Computed values

Within AM05, monoclinic SrMgZnCuSi₂ (space group C2/m, No. 12) (remark: doubtful: it includes the strain energy of another functional's geometry) is found to have an enthalpy of mixing ΔH_mix from the P-3m1 end members SrMgZn₂Si₂ and SrMgCu₂Si₂ of -4.103 meV atom⁻¹.